At the DFT-r2SCAN level, SrCu2Si2 in I4/mmm shows a phonon cutoff energy of 41 meV.
At the DFT-r2SCAN level, HoAgPb in P63mc shows a phonon cutoff energy of 19 meV.
According to DFT-r2SCAN, Ti7TaC8 in Fm-3m has a phonon cutoff energy of 98 meV.
According to PBEsol+SOC, TaW7 in P4/mmm has a phonon cutoff energy of 28 meV.
At the DFT-r2SCAN level, cubic LaRhSi in P213, cubic shows a phonon cutoff energy of 48 meV.
At the PBEsol+SOC level, tetragonal Au4Al3 in I4/mmm, tetragonal shows a phonon cutoff energy of 45 meV.
At the DFT-r2SCAN level, C15 HoIr2 shows a phonon cutoff energy of 28 meV.
At the DFT-r2SCAN level, hexagonal ZrPtAl in P-62m, hexagonal shows a phonon cutoff energy of 43 meV.
At the PBEsol+SOC level, trigonal ordered Zr0.25Ti0.75Sb0.5P0.5 in P3m1, trigonal shows a phonon cutoff energy of 51 meV.
At the PBEsol+SOC level, Sc4Bi3Te in Cmmm shows a phonon cutoff energy of 27 meV.
According to DFT-r2SCAN, orthorhombic Al5Si in Cmmm, orthorhombic has a phonon cutoff energy of 45 meV.
At the DFT-r2SCAN level, tetragonal Y4Co3Ga16 in P4/mmm, tetragonal shows a phonon cutoff energy of 33 meV.
At the PBEsol+SOC level, cubic diiridium phosphide in Fm-3m, cubic shows a phonon cutoff energy of 53 meV.
At the PBEsol+SOC level, famatinite (Cu3SbS4) shows a phonon cutoff energy of 40 meV.
At the DFT-r2SCAN level, hexagonal ordered Zr0.5Ti0.5Sb0.5P0.5 in P63mc, hexagonal shows a phonon cutoff energy of 48 meV.
According to PBEsol+SOC, CaCu5-type SrPt5 has a phonon cutoff energy of 29 meV.
According to DFT-r2SCAN, orthorhombic La3Sn7 in Cmmm, orthorhombic has a phonon cutoff energy of 20 meV.
At the PBEsol on HSE06 bands+SOC level, CB electrons in tetragonal SrCu2O2 in I41/amd, tetragonal shows a phonon cutoff energy of 80 meV.
At the DFT-r2SCAN level, antiperovskite Ti3InC in Pm-3m shows a phonon cutoff energy of 79 meV.
According to PBEsol+SOC, tetragonal Pd5HgAs in P4/mmm, tetragonal has a phonon cutoff energy of 32 meV.
At the DFT-r2SCAN level, Ca2Zn3Ga in Cm shows a phonon cutoff energy of 27 meV.
At the DFT-r2SCAN level, Sc4RhIr2 in R-3m shows a phonon cutoff energy of 38 meV.
At the DFT-r2SCAN level, hexagonal HfAuGa in P-6m2, hexagonal shows a phonon cutoff energy of 29 meV.
At the DFT-r2SCAN level, tetragonal LaIrGe3 in I4mm, tetragonal shows a phonon cutoff energy of 34 meV.
At the PBEsol on HSE06 bands level, holes in YVO4 in I41/amd (remark: At their thermal speed the carriers would travel less than 0.5 nm between collisions, so transport in bands, which the calculation assumes, doesn't hold) shows a phonon cutoff energy of 120 meV.
At the DFT-r2SCAN level, hexagonal Sc2Ni3Si in P63/mmc, hexagonal shows a phonon cutoff energy of 47 meV.
According to DFT-r2SCAN, orthorhombic LaRh in Cmcm, orthorhombic has a phonon cutoff energy of 20 meV.
According to DFT-r2SCAN, Heusler ScAu2In has a phonon cutoff energy of 25 meV.
According to DFT-r2SCAN, beta-tungsten monoboride in Cmcm, orthorhombic has a phonon cutoff energy of 89 meV.
At the DFT-r2SCAN level, hexagonal BaPtSb in P-6m2, hexagonal shows a phonon cutoff energy of 22 meV.
According to PBEsol+SOC, C14 Laves phase YbCd2 has a phonon cutoff energy of 23 meV.
According to PBEsol+SOC, B19 MoIr in Pmma has a phonon cutoff energy of 34 meV.